| crystal | system | theory | remark | result |
|---|---|---|---|---|
| Ru(0001) with adsorbed CHNH | - | RPBE//rev-vdW-DF2 | the same calculation in rev-vdW-DF2 missed its lab check | formation energy relative to CH4(g), NH3(g) and H2(g) 1.48 eV |
| Ir(111) with adsorbed Ir(CH2CHCH2)(CO)2 | - | rev-vdW-DF2 | this method missed its lab check | formation energy w.r.t. Ir(s) + CH4(g) + H2O(g) + H2(g) 4.48 eV |
| two hydrogen atoms substituting for one oxygen atom in a low-density amorphous InGaZnO4 model (4.75 g/cm³) | average over sites, Fermi energy at the conduction band bottom, with respect to ½O2 and ½H2 | DD-PBE0 | a learned potential made the glass; not checked against measurements | formation energy of the defect in the +2 charge state 4.51 eV; formation energy of the defect in the 0 charge state 3.61 eV |
| Mo(PhEt) adsorbed on Mo(110) | PhEt: ethylbenzene | optB88-vdW//rev-vdW-DF2 | the same calculation in rev-vdW-DF2 missed its lab check | ΔEf (vs. Mo(s), CH4(g), H2(g)) 6.01 eV |
| atomic C coadsorbed with 6.0 preadsorbed O atoms per nm² on Rh(111) | slab area 1.01 × 10⁻¹⁴ cm² per cell | r2SCAN+rVV10//rev-vdW-DF2 | the same calculation in rev-vdW-DF2 missed its lab check on clean surfaces; the slab's lower magnetic state isn't used | formation energy (reference species: CH4(g), H2(g)) 1.75 eV; E_ads − E_ads(clean surface), positive if weaker 0.35 eV |
| CHNH adsorbed on Pt(111) | - | rev-vdW-DF2 | this method missed its lab check | formation energy relative to CH4(g), NH3(g) and H2(g) 1.11 eV |
| cyclo[CH2CH2CH2CHCHCH] adsorbate on tetragonal MoSi2(112) with Si termination | - | optB88-vdW//rev-vdW-DF2 | the same calculation in rev-vdW-DF2 missed its lab check | formation energy (reference species: CH4(g), H2(g)) 4.28 eV |
| Al(N(CH3)2)(Me-amd) adsorbed on Al/Co-terminated CoAl(110) | Me-amd: N,N'-dimethylacetamidinate | rev-vdW-DF2 | this method missed its lab check | formation energy w.r.t. Al(s) + CH4(g) + NH3(g) + H2(g) 2.64 eV |